DFT results

formula & symmetry & theory & formation energy [eV per atom] \\
\hline
trigonal MoCdNaF$_{6}$ & P312, #149 & r²SCAN+U & -2.73 \\
monoclinic Ni$_{4}$CuO$_{8}$ & C2/m, #12 & r²SCAN+U & -0.81 \\
trigonal NiCuO$_{2}$ & P3$_{1}$21, #152 & DFT-r2SCAN & -0.92 \\
orthorhombic MoCeB$_{4}$ & Cmmm, #65 & DFT-r2SCAN & -0.61 \\